Within r2SCAN, Y3Si5 on Si(111), with segregated Be is found to have an interface energy of 0.17 J/m2.
a vertical PtTeSe/phosphorene heterostructure of monolayers was studied in r2SCAN+rVV10 with HSE06 band edges (remark: this method failed a lab check: barrier for holes), where its band offset VBM(phosphorene) − VBM(PtTeSe) equals 0.175 eV.
Within r2SCAN, Au3Ni on amorphous HfO2 (remark: a learned potential made the glass) is found to have a metal work function after separation from the dielectric of 4.998 eV and a rigid work of separation of 0.907 J/m2.
Within HSE06 + spin-orbit coupling, the interface of Hg<sub>0.5625</sub>Zn<sub>0.4375</sub>Se with CdS<sub>0.4375</sub>Se<sub>0.5625</sub>, coherently strained to (001)-oriented CdS<sub>0.4375</sub>Se<sub>0.5625</sub> is found to have a band offset CBM(CdS<sub>0.4375</sub>Se<sub>0.5625</sub>) − CBM(Hg<sub>0.5625</sub>Zn<sub>0.4375</sub>Se) of 0.478 eV, a band offset VBM(Hg<sub>0.5625</sub>Zn<sub>0.4375</sub>Se) − VBM(CdS<sub>0.4375</sub>Se<sub>0.5625</sub>) of 0.527 eV, a calculated energy gap of Hg<sub>0.5625</sub>Zn<sub>0.4375</sub>Se of 0.636 eV and a calculated energy gap of CdS<sub>0.4375</sub>Se<sub>0.5625</sub> of 1.641 eV.
NaTaO<sub>3</sub> (120) with a Cu (111) overlayer was studied in r2SCAN+rVV10, where its metal–substrate distance equals 2.04 Å.
Within r2SCAN+rVV10, Pnma SrRuO3(010) on Pm-3m SrTiO3(100) is found to have a shortest interatomic distance across the interface of 1.98 Å and an interface dipole of 2.50 eV.
Within r2SCAN+rVV10, Pd<sub>2</sub>Si (11−21) with an Al (001) overlayer (remark: this method failed its lab check) is found to have a work of separation W<sub>sep</sub> of 2.79 J/m2, a work of adhesion (lesser of the work of separation and twice the metal surface energy) of 2.39 J/m2 and a contact angle θ of 0 °.
Within HSE06 + spin-orbit coupling, Al0.5625Ga0.4375Sb/Zn0.1875Cd0.8125Se0.75Te0.25 on GaSb(110) (remark: this method failed a lab check: barrier for electrons) is found to have a band offset CBM(Zn<sub>0.1875</sub>Cd<sub>0.8125</sub>Se<sub>0.75</sub>Te<sub>0.25</sub>) − CBM(Al<sub>0.5625</sub>Ga<sub>0.4375</sub>Sb) of -0.947 eV.
Within r2SCAN+rVV10, Pt<sub>3</sub>Te<sub>4</sub> (0001) on a SiC<sub>2</sub>N<sub>4</sub> (100) substrate is found to have a shortest interatomic distance across the interface of 2.15 Å and an interface dipole of -2.07 eV.
P-6m2 MoP(10-11) on P21/c As2Se3(010) was studied in r2SCAN+rVV10 with HSE06 band edges (remark: this method failed a lab check: a barrier's change between two metals on one substrate), where its barrier height Φ<sub>Bn</sub> equals 1.26 eV and its barrier height Φ<sub>Bp</sub> equals 0.70 eV.
ZrMo<sub>2</sub> (100) on a MgTe (11-20) substrate was studied in r2SCAN+rVV10 (remark: this method failed a lab check: work of separation), where its work of separation W<sub>sep</sub> equals 1.98 J/m2.
Within r2SCAN+rVV10, a stack of two Mg<sub>2</sub>Ga<sub>2</sub>S<sub>5</sub> monolayers (remark: this method failed a lab check: work of separation) is found to have an ideal work of separation of 0.258 J/m2.
Within r2SCAN+rVV10, MnBi (10-10) on a K<sub>2</sub>PtS<sub>2</sub> (001) substrate (remark: this method failed a lab check: work of separation) is found to have a work of separation W<sub>sep</sub> of 0.40 J/m2.
BaWO<sub>4</sub> (001) with an YPt<sub>2</sub> (100) overlayer was studied in r2SCAN+rVV10 with HSE06 band edges (remark: this method failed a lab check: a barrier's change between two metals on one substrate), where its barrier height Φ<sub>Bn</sub> equals 1.66 eV and its barrier height Φ<sub>Bp</sub> equals 4.55 eV.
PbHfO3/Sr0.5Pb0.5SnO3 on PbHfO3(001) was studied in a dielectric-dependent hybrid + spin-orbit coupling (remark: this method failed a lab check: barrier for electrons), where its band offset CBM(Sr<sub>0.5</sub>Pb<sub>0.5</sub>SnO<sub>3</sub>) − CBM(PbHfO<sub>3</sub>) equals -0.688 eV.
Cmc21 Bi2GeO5(100) on P21/m HfSe3(001) was studied in r2SCAN+rVV10, where its work of separation W<sub>sep</sub> equals 0.30 J/m2, its shortest interatomic distance across the interface equals 3.15 Å and its interface dipole equals 0.35 eV.
Within r2SCAN+rVV10, TaC (100) on a RbDyS<sub>2</sub> (11-20) substrate (remark: this method failed a lab check: work of separation) is found to have a work of separation W<sub>sep</sub> of 0.72 J/m2.
Within r2SCAN, a film of crystalline Zr<sub>3</sub>TiN<sub>4</sub> on a-HfO<sub>2</sub>, with 4.5 O/nm² at the interface (remark: a learned potential made the glass; this method failed its lab check) is found to have an EWF of 4.349 eV.
NiSb (10-10) on a GeAsSe (001) substrate was studied in r2SCAN+rVV10, where its shortest interatomic distance across the interface equals 3.30 Å and its interface dipole equals 0.13 eV.
Within r2SCAN+rVV10 with HSE06 band edges, C2/m Ga2O3(100) on P42/mnm SnO2(101) (remark: this method missed its lab check) is found to have a band offset VBM(Ga<sub>2</sub>O<sub>3</sub>) − VBM(SnO<sub>2</sub>) of 0.10 eV.
Within r2SCAN with HSE06 band edges, CrSi on Si(111), with segregated Ti (remark: this method failed its lab check) is found to have a barrier height Φ<sub>Bn</sub> of 0.37 eV and a barrier height Φ<sub>Bp</sub> of 0.75 eV.
Within r2SCAN with HSE06 band edges, crystalline WZrN2 on amorphous ZrO2 with 4.5 O/nm² between them (remark: a learned potential made the glass; doubtful) is found to have a barrier height Φ<sub>Bp</sub> of 3.744 eV.
CaSe (100) on a Cu<sub>2</sub>ZnSiTe<sub>4</sub> (001) substrate was studied in r2SCAN+rVV10, where its work of separation W<sub>sep</sub> equals 0.68 J/m2, its shortest interatomic distance across the interface equals 2.41 Å and its interface dipole equals -0.77 eV.
ZnCN<sub>2</sub> (110) with a VB (001) overlayer was studied in r2SCAN+rVV10 with HSE06 band edges (remark: this method failed a lab check: a barrier's change between two metals on one substrate), where its barrier height Φ<sub>Bn</sub> equals 2.57 eV and its barrier height Φ<sub>Bp</sub> equals 2.35 eV.